Computed values

Hf2Al (space group #140) (cell and coordinates from the r²SCAN meta-GGA) was studied in LAK + Boltzmann transport with a constant mean free path (remark: the same calculation in r2SCAN missed its lab check; so anisotropic that a polycrystal's value can lie far from the mean), where its ordinary R_H at 295 K (H ∥ a, low-field limit, negative if electron-like) equals 0.281 ×10⁻¹⁰ m³/C, its R_H (ordinary, B → 0, B ∥ c, T = 295 K, negative if electron-like) equals 5.29 ×10⁻¹⁰ m³/C and its orientationally averaged weak-field ordinary Hall coefficient at 295 K equals 1.95 ×10⁻¹⁰ m³/C. Within r²SCAN+SOC + Boltzmann transport with a constant mean free path, YCuSb2 (space group #129) (cell and coordinates from the r²SCAN meta-GGA) (remark: the same calculation in r2SCAN missed its lab check; the mean Hall coefficient's sign depends on the scattering that is assumed; so anisotropic that a polycrystal's value can lie far from the mean) is found to have an ordinary R_H at 295 K (H ∥ a, low-field limit, negative if electron-like) of -2.17 ×10⁻¹⁰ m³/C, a R_H (ordinary, B → 0, B ∥ c, T = 295 K, negative if electron-like) of 3.20 ×10⁻¹⁰ m³/C and an orientationally averaged weak-field ordinary Hall coefficient at 295 K of -0.383 ×10⁻¹⁰ m³/C. Within PBEsol + Boltzmann transport with a constant mean free path, dihafnium silicide (Hf2Si) (space group #140) (cell and coordinates from the r²SCAN meta-GGA) (remark: the same calculation in r2SCAN missed its lab check; a component's sign depends on the scattering that is assumed; so anisotropic that a polycrystal's value can lie far from the mean) is found to have an ordinary R_H at 295 K (H ∥ a, low-field limit, negative if electron-like) of 0.001 ×10⁻¹⁰ m³/C, a R_H (ordinary, B → 0, B ∥ c, T = 295 K, negative if electron-like) of 13.0 ×10⁻¹⁰ m³/C and an orientationally averaged weak-field ordinary Hall coefficient at 295 K of 4.34 ×10⁻¹⁰ m³/C. LaRh3 (space group R-3m) (r2SCAN structure) was studied in LAK + Boltzmann transport with a constant relaxation time (remark: the same calculation in r2SCAN missed its lab check on Hall coefficients for a constant mean free path), where its ordinary R_H at 295 K (H ∥ a, low-field limit, negative if electron-like) equals 0.887 ×10⁻¹⁰ m³/C, its R_H (ordinary, B → 0, B ∥ c, T = 295 K, negative if electron-like) equals 1.68 ×10⁻¹⁰ m³/C and its orientationally averaged weak-field ordinary Hall coefficient at 295 K equals 1.15 ×10⁻¹⁰ m³/C. C14 TaCr2 (cell and coordinates from the r²SCAN meta-GGA) was studied in r²SCAN+SOC + Boltzmann transport with a constant mean free path (remark: the same calculation in r2SCAN missed its lab check; the mean Hall coefficient's sign depends on the scattering that is assumed), where its ordinary R_H at 295 K (H ∥ a, low-field limit, negative if electron-like) equals -0.449 ×10⁻¹⁰ m³/C, its R_H (ordinary, B → 0, B ∥ c, T = 295 K, negative if electron-like) equals 1.26 ×10⁻¹⁰ m³/C and its orientationally averaged weak-field ordinary Hall coefficient at 295 K equals 0.122 ×10⁻¹⁰ m³/C. LuPd2Sn (space group Fm-3m) (r2SCAN structure) was studied in PBEsol + Boltzmann transport with a constant relaxation time (remark: the same calculation in r2SCAN missed its lab check on Hall coefficients for a constant mean free path), where its ordinary Hall coefficient for ω_cτ ≪ 1 at 295 K (R_H < 0 for electrons) equals 3.59 ×10⁻¹⁰ m³/C. B19 AuCd (space group #51) (r2SCAN-relaxed structure, b < a < c) was studied in r²SCAN+SOC + Boltzmann transport with a constant relaxation time (remark: the same calculation in r2SCAN missed its lab check on Hall coefficients for a constant mean free path; the mean Hall coefficient's sign depends on the scattering that is assumed), where its ordinary R_H at 295 K (H ∥ a, low-field limit, negative if electron-like) equals 0.033 ×10⁻¹⁰ m³/C, its ordinary R_H at 295 K (H ∥ b, low-field limit, negative if electron-like) equals -0.401 ×10⁻¹⁰ m³/C, its R_H (ordinary, B → 0, B ∥ c, T = 295 K, negative if electron-like) equals 0.003 ×10⁻¹⁰ m³/C and its orientationally averaged weak-field ordinary Hall coefficient at 295 K equals -0.121 ×10⁻¹⁰ m³/C. SrTl (space group #221) was studied in RPBE + Boltzmann transport with electron-phonon scattering (remark: the same calculation in r2SCAN missed its lab check on Hall coefficients for a constant mean free path; may not be converged), where its ordinary Hall coefficient for ω_cτ ≪ 1 at 295 K (R_H < 0 for electrons) equals 0.186 ×10⁻¹⁰ m³/C and its lattice-scattering-limited Hall mobility at 295 K equals 0.74 cm² V⁻¹ s⁻¹. NbRhP (space group #62) (r2SCAN-relaxed structure, b < a < c) was studied in r²SCAN + Boltzmann transport with a constant relaxation time (remark: this method missed its lab check on Hall coefficients for a constant mean free path; a component's sign depends on the scattering that is assumed), where its ordinary R_H at 295 K (H ∥ a, low-field limit, negative if electron-like) equals -0.006 ×10⁻¹⁰ m³/C, its ordinary R_H at 295 K (H ∥ b, low-field limit, negative if electron-like) equals -3.89 ×10⁻¹⁰ m³/C, its R_H (ordinary, B → 0, B ∥ c, T = 295 K, negative if electron-like) equals 0.600 ×10⁻¹⁰ m³/C and its orientationally averaged weak-field ordinary Hall coefficient at 295 K equals -1.10 ×10⁻¹⁰ m³/C. Within r²SCAN + Boltzmann transport with a constant mean free path, YPdTl (space group #189) (cell and coordinates from the r²SCAN meta-GGA) (remark: this method missed its lab check; a component's sign depends on the scattering that is assumed; the bands' parts of the mean Hall coefficient nearly cancel, so unequal scattering could change even its sign; so anisotropic that a polycrystal's value can lie far from the mean) is found to have an ordinary R_H at 295 K (H ∥ a, low-field limit, negative if electron-like) of -0.055 ×10⁻¹⁰ m³/C, a R_H (ordinary, B → 0, B ∥ c, T = 295 K, negative if electron-like) of 5.64 ×10⁻¹⁰ m³/C and an orientationally averaged weak-field ordinary Hall coefficient at 295 K of 1.84 ×10⁻¹⁰ m³/C. theta-dinickel silicide (space group #194) (cell and coordinates from the r²SCAN meta-GGA) was studied in LAK + Boltzmann transport with a constant mean free path (remark: the same calculation in r2SCAN missed its lab check; the lattice has imaginary phonons at 295 K in one or more functionals), where its ordinary R_H at 295 K (H ∥ a, low-field limit, negative if electron-like) equals 0.510 ×10⁻¹⁰ m³/C, its R_H (ordinary, B → 0, B ∥ c, T = 295 K, negative if electron-like) equals 1.23 ×10⁻¹⁰ m³/C and its orientationally averaged weak-field ordinary Hall coefficient at 295 K equals 0.751 ×10⁻¹⁰ m³/C. Within r²SCAN+SOC + Boltzmann transport with a constant relaxation time, AuCu3-type YTl3 (space group #221) (cell and coordinates from the r²SCAN meta-GGA) (remark: the same calculation in r2SCAN missed its lab check on Hall coefficients for a constant mean free path; the mean Hall coefficient's sign depends on the scattering that is assumed) is found to have an ordinary Hall coefficient for ω_cτ ≪ 1 at 295 K (R_H < 0 for electrons) of -3.77 ×10⁻¹⁰ m³/C. Within PBEsol + Boltzmann transport with a constant mean free path, NbIr (space group P4/mmm) (r2SCAN structure) (remark: the same calculation in r2SCAN missed its lab check; the lattice has imaginary phonons at 295 K in one or more functionals) is found to have an ordinary R_H at 295 K (H ∥ a, low-field limit, negative if electron-like) of 0.883 ×10⁻¹⁰ m³/C, a R_H (ordinary, B → 0, B ∥ c, T = 295 K, negative if electron-like) of 0.292 ×10⁻¹⁰ m³/C and an orientationally averaged weak-field ordinary Hall coefficient at 295 K of 0.686 ×10⁻¹⁰ m³/C. Li2ZnGe (space group #194) (cell and coordinates from the r²SCAN meta-GGA) was studied in HSE06 + Boltzmann transport with a constant mean free path (remark: the same calculation in r2SCAN missed its lab check; so anisotropic that a polycrystal's value can lie far from the mean), where its ordinary R_H at 295 K (H ∥ a, low-field limit, negative if electron-like) equals -27.4 ×10⁻¹⁰ m³/C, its R_H (ordinary, B → 0, B ∥ c, T = 295 K, negative if electron-like) equals 35.7 ×10⁻¹⁰ m³/C and its orientationally averaged weak-field ordinary Hall coefficient at 295 K equals -6.33 ×10⁻¹⁰ m³/C. Within LAK + Boltzmann transport with a constant mean free path, Al2CuMg (space group #63) (r²SCAN geometry, a < c < b setting) (remark: the same calculation in r2SCAN missed its lab check) is found to have an ordinary R_H at 295 K (H ∥ a, low-field limit, negative if electron-like) of 2.85 ×10⁻¹⁰ m³/C, an ordinary R_H at 295 K (H ∥ b, low-field limit, negative if electron-like) of 3.59 ×10⁻¹⁰ m³/C, a R_H (ordinary, B → 0, B ∥ c, T = 295 K, negative if electron-like) of 2.75 ×10⁻¹⁰ m³/C and an orientationally averaged weak-field ordinary Hall coefficient at 295 K of 3.06 ×10⁻¹⁰ m³/C. sodium (Na) (space group #229) (cell and coordinates from the r²SCAN meta-GGA) was studied in PBEsol + Boltzmann transport with a constant mean free path (remark: the same calculation in r2SCAN missed its lab check), where its ordinary Hall coefficient for ω_cτ ≪ 1 at 295 K (R_H < 0 for electrons) equals -2.35 ×10⁻¹⁰ m³/C. Within r²SCAN + Boltzmann transport with a constant mean free path, LuPtGe (space group #62) (r2SCAN-relaxed structure, b < a < c) (remark: this method missed its lab check; so anisotropic that a polycrystal's value can lie far from the mean) is found to have an ordinary R_H at 295 K (H ∥ a, low-field limit, negative if electron-like) of 3.27 ×10⁻¹⁰ m³/C, an ordinary R_H at 295 K (H ∥ b, low-field limit, negative if electron-like) of 1.11 ×10⁻¹⁰ m³/C, a R_H (ordinary, B → 0, B ∥ c, T = 295 K, negative if electron-like) of 2.22 ×10⁻¹⁰ m³/C and an orientationally averaged weak-field ordinary Hall coefficient at 295 K of 2.20 ×10⁻¹⁰ m³/C. Within HSE06 + Boltzmann transport with a constant relaxation time, KC8 (space group Fddd) (r2SCAN structure, axes a < b < c) (remark: the same calculation in r2SCAN missed its lab check on Hall coefficients for a constant mean free path; a component's sign depends on the scattering that is assumed; so anisotropic that a polycrystal's value can lie far from the mean) is found to have an ordinary R_H at 295 K (H ∥ a, low-field limit, negative if electron-like) of -7.49 ×10⁻¹⁰ m³/C, an ordinary R_H at 295 K (H ∥ b, low-field limit, negative if electron-like) of 2.00 ×10⁻¹⁰ m³/C, a R_H (ordinary, B → 0, B ∥ c, T = 295 K, negative if electron-like) of 1.80 ×10⁻¹⁰ m³/C and an orientationally averaged weak-field ordinary Hall coefficient at 295 K of -1.23 ×10⁻¹⁰ m³/C. MgAu2Ga (space group #194) (cell and coordinates from the r²SCAN meta-GGA) was studied in HSE06 + Boltzmann transport with a constant mean free path (remark: the same calculation in r2SCAN missed its lab check; so anisotropic that a polycrystal's value can lie far from the mean), where its ordinary R_H at 295 K (H ∥ a, low-field limit, negative if electron-like) equals 3.87 ×10⁻¹⁰ m³/C, its R_H (ordinary, B → 0, B ∥ c, T = 295 K, negative if electron-like) equals 0.769 ×10⁻¹⁰ m³/C and its orientationally averaged weak-field ordinary Hall coefficient at 295 K equals 2.84 ×10⁻¹⁰ m³/C. Within PBEsol + Boltzmann transport with a constant mean free path, rutile iridium oxide (cell and coordinates from the r²SCAN meta-GGA) (remark: the same calculation in r2SCAN missed its lab check) is found to have an ordinary R_H at 295 K (H ∥ a, low-field limit, negative if electron-like) of 1.61 ×10⁻¹⁰ m³/C, a R_H (ordinary, B → 0, B ∥ c, T = 295 K, negative if electron-like) of -0.925 ×10⁻¹⁰ m³/C and an orientationally averaged weak-field ordinary Hall coefficient at 295 K of 0.768 ×10⁻¹⁰ m³/C. Heusler Ni2TaGa (cell and coordinates from the r²SCAN meta-GGA) was studied in HSE06 + Boltzmann transport with a constant mean free path (remark: the same calculation in r2SCAN missed its lab check; the lattice has imaginary phonons at 295 K in one or more functionals), where its ordinary Hall coefficient for ω_cτ ≪ 1 at 295 K (R_H < 0 for electrons) equals 3.29 ×10⁻¹⁰ m³/C. Within PBEsol + Boltzmann transport with a constant relaxation time, ZrCo3B2 (space group P6/mmm) (r2SCAN structure) (remark: the same calculation in r2SCAN missed its lab check on Hall coefficients for a constant mean free path; the lattice has imaginary phonons at 295 K in one or more functionals; the mean Hall coefficient's sign depends on the scattering that is assumed; so anisotropic that a polycrystal's value can lie far from the mean) is found to have an ordinary R_H at 295 K (H ∥ a, low-field limit, negative if electron-like) of 1.11 ×10⁻¹⁰ m³/C, a R_H (ordinary, B → 0, B ∥ c, T = 295 K, negative if electron-like) of -4.42 ×10⁻¹⁰ m³/C and an orientationally averaged weak-field ordinary Hall coefficient at 295 K of -0.733 ×10⁻¹⁰ m³/C. Within r²SCAN + Boltzmann transport with a constant mean free path, W3Ni2N (space group #213) (cell and coordinates from the r²SCAN meta-GGA) (remark: this method missed its lab check; the bands' parts of the mean Hall coefficient nearly cancel, so unequal scattering could change even its sign) is found to have an ordinary Hall coefficient for ω_cτ ≪ 1 at 295 K (R_H < 0 for electrons) of 2.58 ×10⁻¹⁰ m³/C. Within r²SCAN + Boltzmann transport with a constant mean free path, LaPdAs (space group P63/mmc) (r2SCAN structure) (remark: this method missed its lab check; the mean Hall coefficient's sign depends on the scattering that is assumed; the bands' parts of the mean Hall coefficient nearly cancel, so unequal scattering could change even its sign; so anisotropic that a polycrystal's value can lie far from the mean) is found to have an ordinary R_H at 295 K (H ∥ a, low-field limit, negative if electron-like) of -14.4 ×10⁻¹⁰ m³/C, a R_H (ordinary, B → 0, B ∥ c, T = 295 K, negative if electron-like) of -13.0 ×10⁻¹⁰ m³/C and an orientationally averaged weak-field ordinary Hall coefficient at 295 K of -13.9 ×10⁻¹⁰ m³/C.